First-principles data

| crystal | space group | theory | inverse range of the dielectric screening [Å⁻¹] |
|---|---|---|---|
| BCTSe | Ama2 | a fit to the RPA's screening (on r²SCAN's bands) | 1.19 |